Calculated properties

According to HSE06 on r2SCAN geometries, an O atom (bonded to 1 In, 1 Ga and 1 Zn; 3.89 Å from the defect) at an O vacancy holding two H (charge 0; as two H on metals; the missing O was bonded to 1 In and 3 Zn; nearest metals Zn at 1.9 Å, In at 2.0 Å, Zn at 2.1 Å, Zn at 2.9 Å and Zn at 3.1 Å) in low-density a-InGaZnO4 (ρ = 4.75 g/cm³) (remark: such values missed their lab check; a learned potential made the glass) has a ¹⁷O quadrupole coupling constant (C_Q) of 4.26 MHz. At the one-shot HSE06 on r2SCAN+rVV10 orbitals and geometries level, a free-standing Hf0.5Zr0.5O2 slab (parent phase: non-polar orthorhombic Pbcn, orientation: (111), cation layers: 5) (indices in the a, b, c = 4.9, 5.7, 5.2 Å setting, Hf/Zr alternating plane by plane, after adsorption of 4 H2O per side per 48 Å² cell) (remark: not checked against measurements) shows an E_rel w.r.t. monoclinic P21/c bulk and H2O(g) at 0 K of 11.8 meV per cation and a polymorph energy of the bulk from which the slab was cut, measured from the monoclinic (P21/c) bulk of 82.2 meV per cation.